Simulation summary

[r²SCAN] Hf3NiRh2InAl2 in Amm2: ρλ figure of merit along the worst transport axis = 46.1 ×10⁻¹⁶ Ω m²